Formula & Symmetry & System & Method & Remark & Result & measured \\
\hline
BaPbTi$_2$O$_6$ & Imm2 & - & r²SCAN & - & mean atomic volume 12.8 Å^3/atom & - \\
Cd3Be3SSe5 & P3m1 & - & PET-OMAD-S (machine-learned potential) & - & lowest zone-center optical phonon frequency (negative if imaginary) 22.54 cm^-1 & - \\
monoclinic ZrO2 & P21/c & +3.6% shear strain between [010] and [001] & GGA-PBEsol & doubtful: the differences between the cells may be largely numerical noise or rounding & electron effective mass m* 1.65 m_e & - \\
AgInTe2 & R-3m & - & r2SCAN+SOC & - & ΔH$_f$ -0.26 eV per atom & AgInTe2 (I-42d): formation enthalpy -123 kJ/mol \\